DFT results

crystal & symmetry & method & remark & density of states within about 0.4 eV of the Fermi level [states/eV per atom] \\
\hline
ordered Sn0.5Ge0.5Sb2Te4 & No. 10 & r2SCAN & - & 0.387 \\
Pb3P2As4I4 & P3m1 & SCAN & doubtful: the average over energy may be far from the value at the Fermi level itself, and can even change the other way & 0.601 \\